tetragonal CrKP [P4/nmm, #129] by r2SCAN+rVV10 -> density 2.39 g/cm³, energy above competing phases -11 meV/atom, cohesive energy 3.20 eV/atom, states at Fermi level 0.39 per eV per atom
Na3HI2 [Pnma] by hybrid DFT (HSE06) -> calculated least direct gap 4.54 eV, calculated band gap with spin-orbit coupling 4.40 eV
orthorhombic tribasic magnesium phosphate (Mg3(PO4)2) [Cmce, #64] by hybrid DFT (HSE06) -> formation energy -2.67 eV per atom; vs experimental value: Mg3(PO4)2 (farringtonite, P21/c): formation enthalpy = -3745.1 kJ/mol, or -2.9858 eV/atom (298.15 K)
trigonal Hf2NaNS2 [P-3m1, #164] by DFT (r2SCAN) -> formation energy -1.73 eV per atom
orthorhombic GaGeVO5 [Pnma, #62] by DFT (r2SCAN) -> bulk modulus 148 GPa
orthorhombic Co6FeMn [Amm2, #38] by DFT (r2SCAN) -> bulk modulus 191 GPa
rhombohedral Sr6CaZrB6O18 [R-3, #148] by hybrid DFT (HSE06) -> calculated band gap 6.14 eV
Cu3TaSeS3 [R3m], (10-11) surface by DFT (r2SCAN) (remark: may be polar) -> surface energy 0.69 J/m²
orthorhombic Ta7Sb2Se [Pmm2, #25] by DFT (r2SCAN) -> density 13.58 g/cm³, energy above competing phases 156 meV/atom, cohesive energy 6.46 eV/atom, states at Fermi level 0.54 per eV per atom
tetragonal Nb4Ba3O13(001) surface [P4/mmm, #123] by DFT (r2SCAN) -> surface energy 0.00 J/m²
hexagonal Al2CaSiC3 [P63mc, #186] by DD-r2SCANH -> excess of the least direct gap over the band gap by DD-r2SCANH 0.84 eV
triclinic Mo6AuLi11O24 [P1, #1] by hybrid DFT (HSE06) -> volume 14.1 Å³ per atom
Na7Pr16MnRu7SiO48 [P-1] by r2SCAN+U (remark: 4f moments left out; the magnetic order is undecided) -> largest atomic moment 3.25 μB, magnetisation 0.02 T, lead of parallel spins over the best other order -5 meV per magnetic atom
tetragonal NbSrO3 [I4/mcm, #140] by DFT (r2SCAN) -> density 5.79 g/cm³, energy above competing phases 1 meV/atom, cohesive energy 6.44 eV/atom, states at Fermi level 0.25 per eV per atom
tetragonal AlGaFeSe4 [I-4, #82] by hybrid DFT (HSE06) -> calculated band gap 2.64 eV
monoclinic Nb2TeSe3I4 [Cm, #8] by G0W0 with spin-orbit coupling -> calculated band gap 1.77 eV